Computed values

[DFT-r2SCAN] SrNi2Cu4 intermetallic [I4/mmm]: volume-specific absorption cross-section σ_abs/V of a small sphere in H₂O (400–700 nm) = 18 μm²/μm³, volume-specific absorption cross-section σ_abs/V of a small sphere in H₂O (700–1350 nm) = 5.2 μm²/μm³
[DFT-r2SCAN] Au2GaBi intermetallic [Pmmn]: Bader volume averaged over Au sites = 23.3 Å³, Bader volume averaged over Ga sites = 15.0 Å³, Bader volume averaged over Bi sites = 27.4 Å³
[GW (G₀W₀@r2SCAN)] BiMg2O2(PO4) [Cmcm]: calculated minimum vertical gap between the valence and conduction bands = 6.12 eV, Z(VBM) = 0.77, Z_CBM = 0.85, calculated E_g (with SOC) = 5.68 eV, calculated spin-orbit-corrected direct band-gap energy = 5.68 eV
[DFT-r2SCAN] La2Rh2In3 intermetallic [C2/m]: principal EFG component V_zz at the La site = -7.52 ×10²¹ V/m², La-site field-gradient asymmetry parameter = 0.81, absolute value of the nuclear quadrupole coupling constant of lanthanum = 37.5 MHz, highest ν_NQR(La) = 7.47 MHz, principal EFG component V_zz at the Rh site = 11.6 ×10²¹ V/m², Rh-site field-gradient asymmetry parameter = 0.03
[DFT-r2SCAN] Sr6Au(CN2)2N3 [P2_12_12]: m_e* along c = 0.31 m_0, electron effective mass along the a axis = 1.2 m_0, effective mass of electrons along the crystallographic b axis = 9.1 m_0
[r2SCAN+rVV10] C30H14CuF8O4 [P-1]: VB effective density of states at 300 K = 6.3e+20 cm^-3, valence-band separation E_v1 − E_v2 within the VBM spin channel = 0.47 eV, energy distance to the opposite-spin VBM = 0.42 eV
[DFT-r2SCAN] Rh6Ge2Si [P-62m]: L* = 80, a* coordinate in CIELAB color space = 4, CIE b* = 5, chroma (C*_ab) = 6
[DFT-r2SCAN] Zr3Nb2Ga3 [P63/mcm]: R at λ = 450 nm = 49 %, R at λ = 550 nm = 56 %, R at λ = 633 nm = 56 %, R at λ = 650 nm = 56 %
[r2SCAN shifted to the HSE06 gap] Rb3Tl3PbO8 (rubidium thallium lead oxide) [R-3m]: long-wavelength limit of the optical refractive index n_∞ = 2.05, high-frequency dielectric constant = 4.22, refractive index n (λ = 589 nm) = 2.17, birefringence Δn at long wavelengths = 0.138, birefringence Δn at 589 nm = 0.157, lowest photon energy with direct absorption coefficient α_dir ≥ 1 μm⁻¹ = 2.77 eV
[DFT-r2SCAN] MgAu7 intermetallic [Fm-3m]: formation energy from the elements = -0.18 eV/atom
[DFT-r2SCAN] Pd6Ge2Sb [P-62m]: electronic DOS at the Fermi energy = 0.17 per eV per atom
[DFT-r2SCAN] NiRuRhIr [R3m]: density of states at the Fermi energy including spin-orbit interaction = 1.21 per eV per atom, cohesive energy with SOC = 5.55 eV/atom
[r2SCAN+rVV10 shifted to the HSE06 gap] C10H6Br4Cl2CoN2 [P-4b2]: lowest photon energy with direct absorption coefficient α_dir ≥ 1 μm⁻¹ = 4.42 eV, calculated blueshift of the absorption onset from the bandgap = 0.39 eV, lowest photon energy with direct absorption coefficient α_dir ≥ 10 μm⁻¹ = 6.04 eV, α at 589 nm (direct transitions only) = 0.00 per μm, photovoltaic efficiency limit of a 0.5 μm film from direct optical transitions = 0.0 %
[r2SCAN+rVV10] Ag2MnSiSe4 [Pmn2_1]: calculated band gap = 1.40 eV
[r2SCAN+rVV10] Bi2TeSe2 [Immm]: mean atoms-in-molecules (AIM) charge on Bi = 1.07 e, mean atoms-in-molecules (AIM) charge on Te = -0.64 e, mean atoms-in-molecules (AIM) charge on Se = -0.75 e
[DFT-r2SCAN] Sc2MgZr5 intermetallic [Amm2]: bare plasma frequency ω_pl = 2.14 eV, Fermi-surface rms average of v_F = 1.81 ×10⁵ m/s, ρλ = 21.4 ×10⁻¹⁶ Ω m², lowest free-carrier plasma energy = 1.97 eV, maximum Drude plasma frequency = 2.39 eV, product of resistivity and electron mean free path along the most favourable axis = 17.1 ×10⁻¹⁶ Ω m²
[DFT-r2SCAN] Nb4NiB [P4/mcc]: R at λ = 450 nm = 55 %, R at λ = 550 nm = 59 %, R at λ = 633 nm = 61 %, R at λ = 650 nm = 61 %
[DFT-r2SCAN] Rb4KF6 [R-3c]: Rb 4p electron count per atom (filled states) = 6.0, occupied Rb 4p band center relative to the Fermi level = -7.27 eV, K 3p electron count per atom (filled states) = 6.0, occupied K 3p band center relative to the Fermi level = -9.73 eV, F 2p electron count per atom (filled states) = 5.7, occupied F 2p band center relative to the Fermi level = -0.67 eV
[DFT-r2SCAN] YPt3Ga6 intermetallic [P2_1/m]: Y 4d PDOS at E_F (states/eV/Y atom) = 0.53, Pt 5d PDOS at E_F (states/eV/Pt atom) = 0.21, Ga 4s PDOS at E_F (states/eV/Ga atom) = 0.036, Ga 4p PDOS at E_F (states/eV/Ga atom) = 0.26
[DFT-r2SCAN] ThOS [P4/nmm]: Th 6d electron count per atom (filled states) = 1.7, occupied Th 6d band center relative to the valence band maximum = -3.93 eV, Th 5f electron count per atom (filled states) = 0.6, occupied Th 5f band center relative to the valence band maximum = -2.62 eV, O 2p electron count per atom (filled states) = 4.7, occupied O 2p band center relative to the valence band maximum = -3.79 eV
[DFT-r2SCAN] CsYBe2F8 [R32]: volume = 16.1 A^3/atom
[r2SCAN+rVV10] Os2OCl8 [C2/m]: maximum spin moment within an atomic sphere = 0.87 μ_B
[DFT-r2SCAN] Hf6MoZn5 intermetallic [Cmmm]: L* = 78, a* coordinate in CIELAB color space = 0.00, CIE b* = 1, chroma (C*_ab) = 1
[DFT-r2SCAN] BaY2Zn3 [P4/mmm]: L* = 77, a* coordinate in CIELAB color space = -1, CIE b* = 2, chroma (C*_ab) = 2